[MACE-MPA-0 (machine-learned potential)] Hf3 O8 Ti1 (Immm, No. 71): formation energy per atom = -3.56 eV per atom
[r2SCAN+D3(BJ)] Pt1 S1 Se5 Sn2 (Cm, No. 8): cell length a = 6.484 Å, b lattice parameter = 11.25 Å, cell length c = 6.068 Å, ρ = 6.449 g/cm³, average nearest-neighbour interatomic distance = 2.507 Å, β (conventional cell) = 91.39 degrees
[LDA] As1 Ga3 P2(1 0 0) surface (I-4m2, No. 119), 5.8 Å slab (remark: doubtful: it includes the strain energy of another functional's geometry): surface formation energy = 0.97 J m⁻²
[r2SCAN] As1 Br3 Cl2 Mg4 (P-62m, No. 189): ρ = 3.035 g/cm³, average nearest-neighbour interatomic distance = 2.562 Å, cell length a = 7.494 Å, cell length c = 5.431 Å, average distance d_avg from Cl to the 3 nearest atoms = 2.487 Å, average distance d_avg from Br to the 3 nearest atoms = 2.702 Å
[PBEsol] Al1 Au1 Te2(11-20) surface (R3m, No. 160), 4.5 Å slab (remark: doubtful): average nearest-neighbour interatomic distance = 2.603 Å, shortest interatomic contact = 2.593 Å
[LAK] As2 Ga1 In4 P3(11-20) surface (R3m, No. 160), 4.2 Å slab: VBM depth below vacuum = 5.56 eV
[PBEsol] iridium dioxide(1 1 0) surface (Pa-3, No. 205), 5.2 Å slab (remark: doubtful: the cells may differ in a second way, such as a distortion that only some of them made, so their differences needn't come from the stated change): surface formation energy = 2.11 J m⁻²
[LDA] vanadium dioxide(R), (0 0 1) face, 5.7 Å slab (remark: doubtful: it includes the strain energy of another functional's geometry): surface formation energy = 1.56 J m⁻²
[PBE] Be6 Se1 Te5 (Cm, No. 8): mean atomic volume = 21.8 Å^3/atom
[rSCAN] H2 Mn1 O2 (C2/m, No. 12), neutral oxygen vacancy, 30 atoms per supercell: net spin magnetization integrated over the cell = 0.000 μ_B, max. atomic spin moment ms = 4.559 μ_B
[PBE+D3(BJ)] Br1 Cl1 N2 Ti2 (Pmm2, No. 25), free-standing 2D crystal, 2 ML: cleavage energy = 0.30 J m⁻²
[PET-OMAD-S (machine-learned potential)] Al1 Cu2 In1 Se4 (I-4, No. 82): bulk modulus K = 65 GPa
[r2SCAN] Cd3 Se1 Te2 (C2, No. 5), neutral copper interstitial, 24 atoms per supercell: largest displacement magnitude among host-lattice atoms = 1.268 Å
[PBE] Si2 Ti1 Zr1 (Pmn2_1, No. 31), substitutional hafnium on the zirconium site, (001) biaxial strain ε∥ = -3% (ordered-cell indexing), 25% Hf: cell length a = 3.616 Å, b lattice parameter = 6.568 Å, cell length c = 5.254 Å, avg. dopant–NN distance (7 neighbors) = 2.738 Å, relative change in volume per atom = -0.228 %
[r2SCAN] zincblende iron mononitride(1 1 0) surface (F-43m, No. 216), 7.5 Å slab (remark: doubtful: it includes the strain energy of another functional's geometry): surface formation energy = 1.78 J m⁻²
[PBE] Cd2 Mg4 S1 Se2 Te3 (Cm, No. 8): mean atomic volume = 30.6 Å^3/atom
[PBE] M'-yttrium tantalate (P2/c, No. 13), neutral yttrium vacancy, 24 atoms per supercell: average outward breathing displacement of the defect's nearest neighbours = 0.159 Å, largest displacement magnitude among host-lattice atoms = 0.291 Å
[PBEsol] Al1 Pb1 Rh4 Zr2 (R-3m, No. 166), substitutional niobium on the zirconium site, 1 of 8 replaced: D(E) averaged from about 0.4 eV below to about 0.4 eV above EF = 0.570 states/eV per atom
[PBE] Be1 Mg1 O2 (P3m1, No. 156), neutral beryllium antisite on the magnesium site, 36 atoms per supercell: average outward breathing displacement of the defect's nearest neighbours = -0.212 Å, largest displacement magnitude among host-lattice atoms = 0.217 Å
[LDA] Pb2 Se2 Sn1 Te1 (I4/mmm, No. 139): elastic tensor component C44 = 14.87 GPa, ν_VRH = 0.272, polycrystalline longitudinal sound velocity = 3.445 km s⁻¹, isotropic aggregate VS = 1.928 km s⁻¹, elastic-constant Debye temperature TD = 209.8 K
[MACE-MPA-0+D3(BJ) (machine-learned potential)] InGaSe2 (Pmn21): shear modulus (VRH average) = 18.55 GPa, modulus of elasticity (Hill average) = 46.55 GPa, ν_VRH = 0.255
[LDA] TaW (Pm-3m), (110) surface, 11.5 Å film: D(E) averaged from about 0.2 eV below to about 0.2 eV above EF = 0.802 states/eV per atom
[PBE] molybdenum diselenide, neutral molybdenum antisite on the selenium site in a sheet, biaxial strain ε∥ = -1%, cell size 36 atoms (remark: doubtful): VBM depth below vacuum = 4.67 eV
[PBEsol] CuAl5 (Cmmm), Au substituting for Cu, 1 in 6: D(E) averaged from about 0.4 eV below to about 0.4 eV above EF = 0.355 states/eV per atom